Crystal & Theory & Remark & Cahill–Pohl κ_min at room temperature [W m⁻¹ K⁻¹] & High-temperature amorphous limit of thermal conductivity (Cahill–Pohl) [W m⁻¹ K⁻¹] & Longitudinal wave velocity [km s⁻¹] & S-wave velocity [km s⁻¹] \\
\hline
amorphous Zr73Hf19Si8 oxide & r²SCAN+rVV10 & a learned potential made the glass & 1.0 & 1.2 & 5.56 & 2.93 \\
melt-quenched amorphous B75N15Si10 (ρ = 2.356 g/cm³) & r²SCAN+rVV10 & a learned potential made the glass & 1.8 & 3.2 & 11.2 & 6.94 \\